r²SCAN+rVV10 gives Mo(CO)6 adsorbed on α-quartz SiO2(0001) with 9.7 geminal silanols per nm² (coverage 0.70 per nm², intact) a shortest nonbonded distance from adsorbate O to surface Si of 3.44 Å.